DFT results

Q: What does DD-r2SCANH give for orthorhombic Y2Ga4ScAlN8 (Amm2) (uniaxially strained by -3% along [001])?
A: The calculated minimum direct band gap is 3.147 eV and the median photon energy of the optical transitions is 7.661 eV.